First-principles data

Compound, Symmetry, Case, Method, Result
Mo2RhCo, Pmmm, "under uniaxial strain of +3.6% in the [001] direction, other dimensions fixed", r²SCAN, "density of states within about 0.2 eV of the Fermi level 0.610 states/eV per atom; mean Fermi velocity 4.712 10⁵ m/s; energy relative to the unstrained cell 26.82 meV/atom; uniaxial stress, positive in tension 16.46 GPa"
ReFe2In, Fm-3m, -, PBEsol+SOC, "density of states within about 0.2 eV of the Fermi level 1.193 states/eV per atom; largest spin moment on one atom 1.091 μB; largest orbital moment on one atom, in size 0.077 μB"
MgTi2Zn, P4mm, -, r2SCAN+SOC, density of states within about 0.2 eV of the Fermi level 0.775 states/eV per atom; mean Fermi velocity 2.937 10⁵ m/s
Hf4PdHg, P4/mmm, -, TM, density of states within about 0.2 eV of the Fermi level 0.654 states/eV per atom
Sr2TiNbO6, I4/m, +1% uniaxial strain along [110], r²SCAN, "density of states within about 0.2 eV of the Fermi level 0.221 states/eV per atom; energy relative to the unstrained cell 1.095 meV/atom; uniaxial stress, positive in tension 2.772 GPa"
V2Al, Cmcm, -, r²SCAN, density of states within about 0.2 eV of the Fermi level 0.812 states/eV per atom
CaYPd4Ga2, P-6m2, -, LDA, density of states within about 0.2 eV of the Fermi level 0.503 states/eV per atom
gamma-iron disilicide, -, +1% equibiaxial strain in (111), LDA, "density of states within about 0.2 eV of the Fermi level 0.836 states/eV per atom; mean Fermi velocity 4.155 10⁵ m/s; energy relative to the unstrained cell 1.721 meV/atom; mean in-plane stress, positive in tension 2.207 GPa"
ZnPd2Cu, Fm-3m, -0.8% biaxial strain in the (110) plane, LDA, density of states within about 0.2 eV of the Fermi level 0.172 states/eV per atom; mean Fermi velocity 9.605 10⁵ m/s
Mg6Rh2Pd, P-3m1, -, r²SCAN, density of states within about 0.2 eV of the Fermi level 0.260 states/eV per atom
Sr3Ga2SnPb, Imm2, -, r²SCAN, density of states within about 0.2 eV of the Fermi level 0.275 states/eV per atom
LaPdIn2Si, Imm2, -, r2SCAN+SOC, density of states within about 0.2 eV of the Fermi level 0.247 states/eV per atom
Ba2SrMg, P4/mmm, on the lattice of Ba2SrZn, HSE06, density of states within about 0.2 eV of the Fermi level 1.128 states/eV per atom
LaHf3, Cmmm, -, HSE06, density of states within about 0.2 eV of the Fermi level 1.021 states/eV per atom; mean Fermi velocity 3.902 10⁵ m/s
Zn2MgAl2, I4/mmm, -, HSE06, density of states within about 0.2 eV of the Fermi level 0.235 states/eV per atom
Ga2AlAsSb2, I-4m2, -, WC, density of states within about 0.2 eV of the Fermi level 0.370 states/eV per atom